{"formula": "wurtzite gallium(III) nitride", "case": "nitrogen vacancy, charge 0, spin 1/2, about Cs symmetry, nucleus: Ga with 3 N at 1.95 to 1.96 Å, with the most spin", "xc": "DD-PBE0 on HSE06 geometries", "⁶⁹Ga nuclear quadrupole coupling eQV_zz/h [MHz]": 27.9, "site spin magnetisation (Voronoi-cell integration) [electrons]": 0.152}